First-principles data

Task: estimate the r2SCAN+SOC result for K2ThSnS4 in P2/m.
Answer: direction-averaged hole mass mh (harmonic mean) 0.596 mₑ

Task: estimate the r²SCAN result for tetragonal Ag4SSe in P4mm, no. 99.
Answer: direction-averaged hole mass mh (harmonic mean) 0.400 mₑ

Task: estimate the r²SCAN result for rhombohedral CsSbS2 in R-3m, no. 166.
Answer: direction-averaged hole mass mh (harmonic mean) 0.724 mₑ

Q: What does MGGAC give for Ga2AlPAs2 in Imm2?
A: The direction-averaged hole mass mh (harmonic mean) is 0.290 mₑ.